DFT results

| Crystal | Space group | System | Functional | Remark | Average DOS within approximately ±0.4 eV of the Fermi level [states/eV per atom] |
|---|---|---|---|---|---|
| Zr6C2N | P4_2/mnm | - | BEEF-vdW | - | 0.645 |
| Nb14ZnSn | P4/mmm | Ta_Nb (site 1 of 5), 1 in 28 | HSE06 | - | 0.855 |
| ZrAg5 | C2/m | Cu substituting for Ag (next to 12 Ag), 1 in 30 | HSE06 | - | 0.378 |
| Li2CuAs | P-3m1 | Cd_Li, 1 in 36 | GAM | - | 0.083 |
| Ta2GaC MAX phase | - | Sb_Ga, 1 in 8 | r2SCAN | - | 0.371 |
| 1T-NbSe2 | P-3m1 | Ni substituting for Nb, 1 in 9 | r2SCAN | - | 0.503 |
| Ti8Si2C3N3 | P-3m1 | Zr_Ti (next to 6 N), 12.5% Zr | SCAN | - | 0.302 |
| full-Heusler ZrRu2Sn | - | neutral Ru_Sn, 32-atom cell | TPSS | doubtful: the average over energy may be far from the value at the Fermi level itself, and can even change the other way | 0.352 |
| Pt2NiAl3 | R3m | neutral v_Pt (next to 5 Al and 3 Ni), 24-atom cell | HSE06 | - | 0.393 |
| Hf2Ni3CuAl2 | P3m1 | - | PBEsol | - | 0.529 |
| Ti2NbAl3 | P-3m1 | W substituting for Nb, 1 in 6 | PBEsol | - | 0.642 |
| SrPtAl6 | P4/mmm | Pd_Pt, 1 in 4 | r2SCAN+SOC | - | 0.273 |